DFT results

orthorhombic Ca4SiGeO8 (Cmmm)
functional: PBEsol
energy of mixing from Ca2SiO4 and Ca2GeO4 in the I4/mmm structure: 1.073 meV/atom